* Ba2ZrSnO6 [No. 225]: vdW-DF3-opt1 volume 14.3 Å³/atom
* Cs4K3RbTe4 [P-43m]: r²SCAN highest zone-centre vibration of the computed cell 94.48 cm⁻¹, energy of mixing from CsRbTe and CsKTe in the F-43m structure 0.343 meV/atom
* CaSe2 [C2/c]: r2SCAN+D3(BJ)-ATM (remark: doubtful) mean electronic relative permittivity 12.71, long-wavelength refractive index (mean over directions) 3.566
* Ta3Ru4Cu [No. 47], [001] axis strained uniaxially by +3%: HSE06 lowest optical phonon at the zone centre (negative if imaginary) 85.53 cm⁻¹